Calculations on a vacuum-separated ZrO2 (101) slab containing 8 cation planes and constructed from the non-centrosymmetric orthorhombic structure (space group Pca2_1) (1×2 slab, polar c axis, OH⁻ and H⁺ adsorbed on the positive and negative faces respectively, 1 of each per 74 Å² cell) with r²SCAN+rVV10 (remark: not checked against measurements) yield an energy of the uncleaved crystal above the bulk monoclinic phase (space group P21/c) of 34.8 meV per cation.

Calculations on a t-HfO2 (001) slab in vacuum (P42/nmc, 6 cation layers) (indexing cell 3.6 Å × 3.6 Å × 5.2 Å, HF uptake of 1 per 25 Å² per side) with one-shot HSE06 on r²SCAN+rVV10 orbitals and geometries (remark: not checked against measurements) yield an energy of the uncleaved crystal above the bulk monoclinic phase (space group P21/c) of 155.5 meV per cation.

With HSE06 on r²SCAN+rVV10 geometries, we obtain for a t-Hf0.5Zr0.5O2 (110) slab in vacuum (P42/nmc, 4 cation layers) (planes indexed in a 3.6 × 3.6 × 5.2 Å lattice, alternating hafnium and zirconium planes, 2 F replacing oxygen at each of 2 site(s) per 26 Å² per face) (remark: not checked against measurements) an energy of the uncleaved crystal above the bulk monoclinic phase (space group P21/c) of 124.8 meV per cation.